Formula, Symmetry, Case, Theory, Remark, Result
CaInGe, C2/m, on the lattice of SrInGe, PBEsol, -, electron-phonon coupling constant λ 0.596; electrons' mean free path at 300 K 5.601 nm
VW3N4, Amm2, -, r2SCAN, -, electron-phonon coupling constant λ 0.881; electrons' mean free path at 300 K 3.419 nm
YScZnIn, F-43m, on the lattice of YScAgIn, r2SCAN, -, electron-phonon coupling constant λ 0.273; electrons' mean free path at 300 K 5.258 nm
Ru3Rh2Al5, P2/m, on the lattice of Ru3Ni2Al5, PBEsol, -, electron-phonon coupling constant λ 0.253; electrons' mean free path at 300 K 12.64 nm
WVGe2Si2, Cm, -, r2SCAN, -, electron-phonon coupling constant λ 0.235; electrons' mean free path at 300 K 9.681 nm
Pt3Mg, Cmmm, -, r2SCAN, -, electron-phonon coupling constant λ 0.294; electrons' mean free path at 300 K 10.52 nm
TaW2, Fd-3m, on the lattice of TaV2, PBEsol, -, electron-phonon coupling constant λ 1.526; electrons' mean free path at 300 K 1.731 nm
CaYAg2Ga4, Amm2, -, r2SCAN, -, electron-phonon coupling constant λ 0.286; electrons' mean free path at 300 K 10.52 nm
Ti3NbC3N, Amm2, -, r2SCAN, -, electron-phonon coupling constant λ 0.539; electrons' mean free path at 300 K 5.813 nm
Ti2W3C5, Amm2, -, PBEsol, doubtful, electron-phonon coupling constant λ 1.197; electrons' mean free path at 300 K 1.227 nm
AgAl3, P2/c, -, PBEsol, -, electron-phonon coupling constant λ 0.459; electrons' mean free path at 300 K 12.28 nm
ZrTi2N, Cmmm, on the lattice of ZrTi2O, r2SCAN, -, electron-phonon coupling constant λ 0.229; electrons' mean free path at 300 K 10.24 nm
TiCu4Al, Cmmm, -, r2SCAN, -, electron-phonon coupling constant λ 0.199; electrons' mean free path at 300 K 11.59 nm
ZrCuZn2, F-43m, on the lattice of ZrAuZn2, PBEsol, doubtful, electron-phonon coupling constant λ 0.546
Sc3NbO, Pm-3m, -, r2SCAN, -, electron-phonon coupling constant λ 0.971; electrons' mean free path at 300 K 1.829 nm
TiNbNi, Fmmm, -, r2SCAN, -, electron-phonon coupling constant λ 0.521; electrons' mean free path at 300 K 2.492 nm
NbCd3, Pm-3m, on the lattice of NbIr3, r2SCAN, -, electron-phonon coupling constant λ 0.099; electrons' mean free path at 300 K 30.07 nm
Cu4Ni, C2/m, on the lattice of Cu4Al, PBEsol, -, electron-phonon coupling constant λ 0.101; electrons' mean free path at 300 K 29.40 nm
TiSiTa2C4, P2/m, -, r2SCAN, -, electron-phonon coupling constant λ 0.687; electrons' mean free path at 300 K 4.403 nm
titanium disilicide, Cmcm, on the lattice of ZrSi2, r2SCAN, -, electron-phonon coupling constant λ 0.261; electrons' mean free path at 300 K 7.964 nm
TiAu5, P-62m, -, r2SCAN, doubtful, electron-phonon coupling constant λ 0.503
SrMgLa2, Fm-3m, -, r2SCAN, doubtful, electron-phonon coupling constant λ 1.042; electrons' mean free path at 300 K 1.515 nm
Zn3Ge, Pm-3m, on the lattice of Cu3Ge, PBEsol, -, electron-phonon coupling constant λ 0.359; electrons' mean free path at 300 K 18.69 nm
Cu2STe, P-4m2, +1.6% biaxial strain in the (100) plane, PBEsol, -, electron-phonon coupling constant λ 0.540; electrons' mean free path at 300 K 5.756 nm